Simulation summary

When polar orthorhombic HfO2 with Te substituting for 6.25% of the cations (at zero stress, single quasirandom Hf30Te2O64 supercell without domain walls, tensor axes: 1 long axis, 3 along P (P = 0 in fluorite)) is calculated with r2SCAN (remark: not checked against measurements), the elastic constant C11 is 365 GPa, the elastic constant C22 is 389 GPa, the elastic constant C33 is 387 GPa, the elastic constant C23 is 127 GPa, the elastic constant C13 is 109 GPa and the elastic constant C12 is 143 GPa. When wurtzite AlN alloyed with Mg and Zr at 25% and 25% of the cation sites, respectively (zero pressure, one Al24Mg12Zr12N48 SQS, single-domain state) is calculated with HSE06 (remark: not checked against measurements), the elastic constant C11 is 270 GPa, the elastic constant C12 is 137 GPa, the elastic constant C13 is 126 GPa, the elastic constant C33 is 159 GPa and the elastic constant C44 is 98 GPa. When Al0.67Sc0.33N (wurtzite), B content 8.33% of cation sites ((0001) film, -3% epitaxial strain, one Al28Sc16B4N48 SQS supercell, single-domain state) is calculated with r²SCAN+rVV10 (remark: not checked against measurements), the elastic constant C11 is 318 GPa, the elastic constant C12 is 171 GPa, the elastic constant C13 is 128 GPa, the elastic constant C33 is 252 GPa and the elastic constant C44 is 73 GPa. We ran r²SCAN+rVV10 on Hf0.5Zr0.5O2:Sc (Pca2₁, 6.25% cation-site substitution, 1.56% of O sites vacant for charge balance) ((111) film, +2% biaxial strain, Hf15Zr15Sc2O63 SQS cell, single domain, axis 1 = long axis, axis 3 ∥ P (fluorite reference)) (remark: not checked against measurements) and found that its elastic constant C11 is 311 GPa, its elastic constant C22 is 377 GPa, its elastic constant C33 is 381 GPa, its elastic constant C23 is 117 GPa, its elastic constant C13 is 85 GPa and its elastic constant C12 is 113 GPa. When polar orthorhombic (Pca21) ZrO2 with Ga on 6.25% of the cation sites and compensating vacancies on 1.56% of the O sites ((001) film at -2% biaxial strain, one quasi-random Zr30Ga2O63 cell, single domain, axis 1 the long one and 3 along the polarization as counted from fluorite) is calculated with r²SCAN+rVV10 (remark: not checked against measurements), the elastic constant C11 is 394 GPa, the elastic constant C22 is 398 GPa, the elastic constant C33 is 419 GPa, the elastic constant C23 is 151 GPa, the elastic constant C13 is 123 GPa and the elastic constant C12 is 186 GPa. When Hf-substituted wurtzite Zn0.67Mg0.33O (cation-site fraction 4.17%) with compensating cation vacancies (cation-site fraction 4.17%) (zero pressure, one Zn28Mg16Hf2O48 SQS, single-domain state) is calculated with r2SCAN (remark: not checked against measurements), the elastic constant C11 is 184 GPa, the elastic constant C12 is 111 GPa, the elastic constant C13 is 95 GPa, the elastic constant C33 is 125 GPa and the elastic constant C44 is 45 GPa. When Al0.75Sc0.25N in the wurtzite structure with 4.17% of its cations and 4.17% of its nitrogen atoms removed to form compensating vacancies (zero pressure, one Al34Sc12N46 SQS, single-domain state) is calculated with r²SCAN+rVV10, the elastic constant C11 is 289 GPa, the elastic constant C12 is 143 GPa, the elastic constant C13 is 110 GPa, the elastic constant C33 is 175 GPa and the elastic constant C44 is 98 GPa. When wurtzite GaN alloyed with Ca and Si at 16.7% and 16.7% of the cation sites, respectively ((0001) film, -2% epitaxial strain, one Ga32Ca8Si8N48 SQS supercell, single-domain state) is calculated with LDA (remark: not checked against measurements), the elastic constant C11 is 308 GPa, the elastic constant C12 is 148 GPa, the elastic constant C13 is 111 GPa, the elastic constant C33 is 324 GPa and the elastic constant C44 is 68 GPa. We ran HSE06 on wurtzite AlN alloyed with B and La at 12.5% and 12.5% of the cation sites, respectively (zero pressure, one Al36B6La6N48 SQS, single-domain state) (remark: not checked against measurements) and found that its elastic constant C11 is 235 GPa, its elastic constant C12 is 101 GPa, its elastic constant C13 is 109 GPa, its elastic constant C33 is 286 GPa and its elastic constant C44 is 80 GPa. When wurtzite AlN alloyed with Li and Hf at 4.17% and 8.33% of the cation sites, respectively (zero pressure, one Al42Hf4Li2N48 SQS, single-domain state) is calculated with r²SCAN+rVV10 (remark: not checked against measurements), the elastic constant C11 is 356 GPa, the elastic constant C12 is 136 GPa, the elastic constant C13 is 115 GPa, the elastic constant C33 is 312 GPa and the elastic constant C44 is 109 GPa. We ran r2SCAN on Hf0.5Zr0.5O2:Ga (Pca2₁, 12.5% cation-site substitution, 3.12% of O sites vacant for charge balance) ((001) film, -2% biaxial strain, Hf14Zr14Ga4O62 SQS cell, single domain, axis 1 = long axis, axis 3 ∥ P (fluorite reference)) (remark: not checked against measurements) and found that its elastic constant C11 is 367 GPa, its elastic constant C22 is 374 GPa, its elastic constant C33 is 392 GPa, its elastic constant C23 is 142 GPa, its elastic constant C13 is 106 GPa and its elastic constant C12 is 159 GPa. When wurtzite ZnO ((0001) film at -3% biaxial strain, single domain) is calculated with LDA (remark: not checked against measurements), the elastic constant C11 is 224 GPa, the elastic constant C12 is 149 GPa, the elastic constant C13 is 141 GPa, the elastic constant C33 is 308 GPa and the elastic constant C44 is 32 GPa. When HfO2:Ba (Pca2₁, 3.12% cation-site substitution, 1.56% of O sites vacant for charge balance) ((001) film, -3% biaxial strain, Hf31BaO63 SQS cell, single domain, axis 1 = long axis, axis 3 ∥ P (fluorite reference)) is calculated with PBEsol (remark: not checked against measurements), the elastic constant C11 is 455 GPa, the elastic constant C22 is 364 GPa, the elastic constant C33 is 403 GPa, the elastic constant C23 is 148 GPa, the elastic constant C13 is 146 GPa and the elastic constant C12 is 204 GPa. We ran LDA on Hf0.5Zr0.5O2:(Ge,Ti) in the polar Pca2₁ phase, on 6.25% and 6.25% of cation sites respectively (at zero stress, single quasirandom Hf14Zr14Ge2Ti2O64 supercell without domain walls, tensor axes: 1 long axis, 3 along P (P = 0 in fluorite)) (remark: not checked against measurements) and found that its elastic constant C11 is 331 GPa, its elastic constant C22 is 384 GPa, its elastic constant C33 is 383 GPa, its elastic constant C23 is 130 GPa, its elastic constant C13 is 101 GPa and its elastic constant C12 is 128 GPa. We ran r²SCAN+rVV10 on Hf0.5Zr0.5O2:Cr (Pca2₁, 12.5% cation-site substitution, 3.12% of O sites vacant for charge balance) (at zero stress, single quasirandom Hf14Zr14Cr4O62 supercell without domain walls, tensor axes: 1 long axis, 3 along P (P = 0 in fluorite)) (remark: not checked against measurements) and found that its elastic constant C11 is 321 GPa, its elastic constant C22 is 372 GPa, its elastic constant C33 is 342 GPa, its elastic constant C23 is 121 GPa, its elastic constant C13 is 93 GPa and its elastic constant C12 is 133 GPa. We ran LDA on AlN (wurtzite), Y content 8.33% of cation sites ((0001) film, +2% epitaxial strain, one Al44Y4N48 SQS supercell, single-domain state) (remark: not checked against measurements) and found that its elastic constant C11 is 323 GPa, its elastic constant C12 is 122 GPa, its elastic constant C13 is 116 GPa, its elastic constant C33 is 267 GPa and its elastic constant C44 is 113 GPa. We ran PBEsol on Al0.67Sc0.33N (wurtzite), B content 16.7% of cation sites ((0001) film, +2% epitaxial strain, one Al24Sc16B8N48 SQS supercell, single-domain state) (remark: not checked against measurements) and found that its elastic constant C11 is 240 GPa, its elastic constant C12 is 124 GPa, its elastic constant C13 is 116 GPa, its elastic constant C33 is 152 GPa and its elastic constant C44 is 100 GPa. When wurtzite ZnO with Se on 4.17% of the anion sites (stress-free, Zn48O46Se2 cell, single domain) is calculated with HSE06 (remark: not checked against measurements), the elastic constant C11 is 203 GPa, the elastic constant C12 is 114 GPa, the elastic constant C13 is 99 GPa, the elastic constant C33 is 215 GPa and the elastic constant C44 is 42 GPa. We ran r2SCAN on Hf0.5Zr0.5O2:La (Pca2₁, 6.25% cation-site substitution, 1.56% of O sites vacant for charge balance) ((001) film, +1% biaxial strain, Hf15Zr15La2O63 SQS cell, single domain, axis 1 = long axis, axis 3 ∥ P (fluorite reference)) (remark: not checked against measurements) and found that its elastic constant C11 is 272 GPa, its elastic constant C22 is 350 GPa, its elastic constant C33 is 350 GPa, its elastic constant C23 is 112 GPa, its elastic constant C13 is 82 GPa and its elastic constant C12 is 96 GPa. When wurtzite Al0.75Sc0.25N alloyed with Mg and Zr at 2.08% and 2.08% of the cation sites, respectively (zero pressure, one Al34Sc12ZrMgN48 SQS, single-domain state) is calculated with r²SCAN+rVV10 (remark: not checked against measurements), the elastic constant C11 is 322 GPa, the elastic constant C12 is 147 GPa, the elastic constant C13 is 129 GPa, the elastic constant C33 is 242 GPa and the elastic constant C44 is 103 GPa. We ran LDA on AlN (wurtzite), Sc content 16.7% of cation sites ((0001) film, -1% epitaxial strain, one Al40Sc8N48 SQS supercell, single-domain state) (remark: not checked against measurements) and found that its elastic constant C11 is 358 GPa, its elastic constant C12 is 162 GPa, its elastic constant C13 is 134 GPa, its elastic constant C33 is 298 GPa and its elastic constant C44 is 99 GPa. When ZrO2:(Sc,V) in the polar Pca2₁ phase, on 3.12% and 3.12% of cation sites respectively (at zero stress, single quasirandom Zr30ScVO64 supercell without domain walls, tensor axes: 1 long axis, 3 along P (P = 0 in fluorite)) is calculated with r2SCAN (remark: not checked against measurements), the elastic constant C11 is 304 GPa, the elastic constant C22 is 372 GPa, the elastic constant C33 is 371 GPa, the elastic constant C23 is 123 GPa, the elastic constant C13 is 89 GPa and the elastic constant C12 is 116 GPa. We ran r²SCAN+rVV10 on ZrO2:(Y,Nb) in the polar Pca2₁ phase, on 6.25% and 6.25% of cation sites respectively ((001) film, -2% biaxial strain, Zr28Y2Nb2O64 SQS cell, single domain, axis 1 = long axis, axis 3 ∥ P (fluorite reference)) (remark: not checked against measurements) and found that its elastic constant C11 is 435 GPa, its elastic constant C22 is 387 GPa, its elastic constant C33 is 395 GPa, its elastic constant C23 is 145 GPa, its elastic constant C13 is 136 GPa and its elastic constant C12 is 193 GPa. We ran PBEsol on w-AlN:(Ca,O) with Ca substituting 8.33% of cations and O substituting 8.33% of anions (zero pressure, one Al44Ca4N44O4 SQS, single-domain state) (remark: not checked against measurements) and found that its elastic constant C11 is 331 GPa, its elastic constant C12 is 136 GPa, its elastic constant C13 is 109 GPa, its elastic constant C33 is 292 GPa and its elastic constant C44 is 98 GPa. We ran HSE06 on AlN (wurtzite), Sb content 25% of cation sites (zero pressure, one Al36Sb12N48 SQS, single-domain state) (remark: not checked against measurements) and found that its elastic constant C11 is 259 GPa, its elastic constant C12 is 108 GPa, its elastic constant C13 is 102 GPa, its elastic constant C33 is 306 GPa and its elastic constant C44 is 88 GPa. We ran LDA on wurtzite AlN with Y on 16.7% of the cation sites ((0001) film at 0% biaxial strain, one quasi-random Al40Y8N48 cell, single domain) (remark: not checked against measurements) and found that its elastic constant C11 is 312 GPa, its elastic constant C12 is 144 GPa, its elastic constant C13 is 124 GPa, its elastic constant C33 is 278 GPa and its elastic constant C44 is 92 GPa. We ran PBEsol on wurtzite Al0.75Sc0.25N alloyed with Mg and Hf at 4.17% and 4.17% of the cation sites, respectively (zero pressure, one Al32Sc12Hf2Mg2N48 SQS, single-domain state) (remark: not checked against measurements) and found that its elastic constant C11 is 296 GPa, its elastic constant C12 is 144 GPa, its elastic constant C13 is 129 GPa, its elastic constant C33 is 200 GPa and its elastic constant C44 is 95 GPa. When polar orthorhombic (Pca21) HfO2 with Lu on 18.8% of the cation sites and compensating vacancies on 4.69% of the O sites (stress-free, one quasi-random Hf26Lu6O61 cell, single domain, axis 1 the long one and 3 along the polarization as counted from fluorite) is calculated with r2SCAN (remark: not checked against measurements; the polar phase is strongly distorted; a more distorted form of the stress-free polar phase is lower), the elastic constant C11 is 331 GPa, the elastic constant C22 is 409 GPa, the elastic constant C33 is 400 GPa, the elastic constant C23 is 133 GPa, the elastic constant C13 is 101 GPa and the elastic constant C12 is 131 GPa. We ran PBEsol on Hf-substituted wurtzite Al0.75Sc0.25N (cation-site fraction 6.25%) with compensating cation vacancies (cation-site fraction 2.08%) ((0001) film, 0% epitaxial strain, one Al32Sc12Hf3N48 SQS supercell, single-domain state) (remark: not checked against measurements) and found that its elastic constant C11 is 288 GPa, its elastic constant C12 is 151 GPa, its elastic constant C13 is 127 GPa, its elastic constant C33 is 192 GPa and its elastic constant C44 is 101 GPa. We ran PBEsol on wurtzite AlN with Zn on 8.33% of the cation sites and Hf on 8.33% of the cation sites (stress-free, one quasi-random Al40Zn4Hf4N48 cell, single domain) (remark: not checked against measurements) and found that its elastic constant C11 is 338 GPa, its elastic constant C12 is 140 GPa, its elastic constant C13 is 115 GPa, its elastic constant C33 is 297 GPa and its elastic constant C44 is 98 GPa. When Al0.67Sc0.33N (wurtzite), Y content 8.33% of cation sites ((0001) film, +2% epitaxial strain, one Al28Sc16Y4N48 SQS supercell, single-domain state) is calculated with LDA (remark: not checked against measurements), the elastic constant C11 is 270 GPa, the elastic constant C12 is 155 GPa, the elastic constant C13 is 139 GPa, the elastic constant C33 is 133 GPa and the elastic constant C44 is 114 GPa. We ran HSE06 on wurtzite GaN alloyed with Li and Ti at 2.08% and 4.17% of the cation sites, respectively (zero pressure, one Ga45Ti2LiN48 SQS, single-domain state) (remark: not checked against measurements) and found that its elastic constant C11 is 351 GPa, its elastic constant C12 is 132 GPa, its elastic constant C13 is 99 GPa, its elastic constant C33 is 373 GPa and its elastic constant C44 is 95 GPa.